zinc-blende GaP (space group F-43m), Au on Ga's site, net spin 3 μB at charge +1 and 2 μB at charge 0 by r²SCAN (remark: the spin is unsure; a lower electronic state was found; one charge would lose its carrier to a band; such values missed their lab check) -> relaxation energy (charge +1, from the geometry of charge 0) 0.13 eV, Huang Rhys factor (charge +1, from the geometry of charge 0) 9.1, effective phonon energy (charge +1, along the +1/0 configuration coordinate) 13 meV, relaxation energy (charge 0, from the geometry of charge +1) 0.14 eV, Huang Rhys factor (charge 0, from the geometry of charge +1) 9.3, effective phonon energy (charge 0, along the +1/0 configuration coordinate) 13 meV
alpha-Al2O3, interstitial ruthenium, net spin 1 μB at charge -1 and 0 μB at charge -2 by r²SCAN (remark: one charge is never the lowest (negative U); such values missed their lab check) -> relaxation energy (charge -1, from the geometry of charge -2) 1.59 eV, Huang Rhys factor (charge -1, from the geometry of charge -2) 46, effective phonon energy (charge -1, along the -1/-2 configuration coordinate) 29 meV, relaxation energy (charge -2, from the geometry of charge -1) 1.69 eV, Huang Rhys factor (charge -2, from the geometry of charge -1) 39, effective phonon energy (charge -2, along the -1/-2 configuration coordinate) 37 meV
Si-I, divacancy (V2), net spin 1 μB at charge +1 and 0 μB at charge 0 by HISS (remark: may be a broken-symmetry spin state; such values missed their lab check) -> relaxation energy (charge +1, from the geometry of charge 0) 0.14 eV, Huang Rhys factor (charge +1, from the geometry of charge 0) 6.5, effective phonon energy (charge +1, along the +1/0 configuration coordinate) 21 meV, relaxation energy (charge 0, from the geometry of charge +1) 0.18 eV, Huang Rhys factor (charge 0, from the geometry of charge +1) 7.8, effective phonon energy (charge 0, along the +1/0 configuration coordinate) 22 meV
4H-SiC, substitutional magnesium on the silicon site, on the quasi-cubic site of Si, net spin 2 μB at charge 0 and 1 μB at charge -1 by r²SCAN (remark: such values missed their lab check) -> relaxation energy (charge 0, from the geometry of charge -1) 0.20 eV, Huang Rhys factor (charge 0, from the geometry of charge -1) 2.9, effective phonon energy (charge 0, along the 0/-1 configuration coordinate) 49 meV, relaxation energy (charge -1, from the geometry of charge 0) 0.21 eV, Huang Rhys factor (charge -1, from the geometry of charge 0) 2.9, effective phonon energy (charge -1, along the 0/-1 configuration coordinate) 59 meV
hafnon (HfSiO4), silicon monovacancy, net spin 1 μB at charge -3 and 0 μB at charge -4, in a metastable form at charge -4 by HISS (remark: one charge is never the lowest (negative U); such values missed their lab check) -> relaxation energy (charge -3, from the geometry of charge -4) 1.78 eV, Huang Rhys factor (charge -3, from the geometry of charge -4) 63, effective phonon energy (charge -3, along the -3/-4 configuration coordinate) 25 meV, relaxation energy (charge -4, from the geometry of charge -3) 1.80 eV, Huang Rhys factor (charge -4, from the geometry of charge -3) 64, effective phonon energy (charge -4, along the -3/-4 configuration coordinate) 25 meV
monoclinic HfO2 (space group P21/c, monoclinic), substitutional yttrium on the hafnium site, net spin 2 μB at charge +1 and 1 μB at charge 0 by HSE06 (remark: the same atoms are lower as another defect; from an extrapolated curve; such values missed their lab check) -> relaxation energy (charge +1, from the geometry of charge 0) 1.04 eV, Huang Rhys factor (charge +1, from the geometry of charge 0) 38
hexagonal GaN, substitutional silicon on the nitrogen site, net spin 1 μB at charge +4 and 0 μB at charge +3, in a metastable form at charge +4 by HISS (remark: it has rearranged away from the named sites; one charge is never the lowest (negative U); the same atoms are lower as another defect; an unsure charge correction; such values missed their lab check) -> relaxation energy (charge +4, from the geometry of charge +3) 0.70 eV, Huang Rhys factor (charge +4, from the geometry of charge +3) 21, effective phonon energy (charge +4, along the +4/+3 configuration coordinate) 29 meV, relaxation energy (charge +3, from the geometry of charge +4) 0.74 eV, Huang Rhys factor (charge +3, from the geometry of charge +4) 22, effective phonon energy (charge +3, along the +4/+3 configuration coordinate) 30 meV
zinc-blende GaAs, interstitial iridium, net spin 1 μB at charge +2 and 2 μB at charge +1 by r²SCAN (remark: the spin is unsure; such values missed their lab check) -> relaxation energy (charge +2, from the geometry of charge +1) 0.08 eV, Huang Rhys factor (charge +2, from the geometry of charge +1) 5.6, effective phonon energy (charge +2, along the +2/+1 configuration coordinate) 13 meV, relaxation energy (charge +1, from the geometry of charge +2) 0.09 eV, Huang Rhys factor (charge +1, from the geometry of charge +2) 5.8, effective phonon energy (charge +1, along the +2/+1 configuration coordinate) 14 meV
monoclinic ZrO2 (space group P21/c), interstitial H, net spin 1 μB at charge 0 and 0 μB at charge -1, in a metastable form at charge 0 by HSE06 (remark: one charge is never the lowest (negative U); such values missed their lab check) -> relaxation energy (charge 0, from the geometry of charge -1) 1.57 eV, Huang Rhys factor (charge 0, from the geometry of charge -1) 39, effective phonon energy (charge 0, along the 0/-1 configuration coordinate) 36 meV, relaxation energy (charge -1, from the geometry of charge 0) 1.94 eV, Huang Rhys factor (charge -1, from the geometry of charge 0) 38, effective phonon energy (charge -1, along the 0/-1 configuration coordinate) 48 meV
low quartz (SiO2), substitutional copper on the silicon site, net spin 4 μB at charge +1 and 3 μB at charge 0 by DD-r²SCAN (remark: the same atoms are lower as another defect; such values missed their lab check) -> relaxation energy (charge +1, from the geometry of charge 0) 1.58 eV, Huang Rhys factor (charge +1, from the geometry of charge 0) 52, effective phonon energy (charge +1, along the +1/0 configuration coordinate) 25 meV, relaxation energy (charge 0, from the geometry of charge +1) 1.15 eV, Huang Rhys factor (charge 0, from the geometry of charge +1) 30, effective phonon energy (charge 0, along the +1/0 configuration coordinate) 30 meV
β-Ga2O3 (space group C2/m, monoclinic), substitutional technetium on the gallium site, on the Ga site with 6 O neighbours at a mean 2.00 Å, net spin 2 μB at charge +2 and 3 μB at charge +1 by HISS (remark: such values missed their lab check) -> relaxation energy (charge +2, from the geometry of charge +1) 1.03 eV, Huang Rhys factor (charge +2, from the geometry of charge +1) 21, effective phonon energy (charge +2, along the +2/+1 configuration coordinate) 41 meV, relaxation energy (charge +1, from the geometry of charge +2) 1.13 eV, Huang Rhys factor (charge +1, from the geometry of charge +2) 23, effective phonon energy (charge +1, along the +2/+1 configuration coordinate) 43 meV
2H-AlN, substitutional nickel on the aluminum site, net spin 3 μB at charge 0 and 2 μB at charge -1 by DD-r²SCAN (remark: such values missed their lab check) -> relaxation energy (charge 0, from the geometry of charge -1) 0.72 eV, Huang Rhys factor (charge 0, from the geometry of charge -1) 8.6, effective phonon energy (charge 0, along the 0/-1 configuration coordinate) 76 meV, relaxation energy (charge -1, from the geometry of charge 0) 0.74 eV, Huang Rhys factor (charge -1, from the geometry of charge 0) 9.1, effective phonon energy (charge -1, along the 0/-1 configuration coordinate) 74 meV